First-principles data

| Compound | Symmetry | Case | Functional | Remark | Griffith fracture toughness K_Ic [MPa m^0.5] |
|---|---|---|---|---|---|
| Si2W | I4/mmm, #139 | cleavage along the (103) plane, C11b-type structure | r²SCAN | this method missed its lab check; leaves out plastic flow and lattice trapping | 1.63 |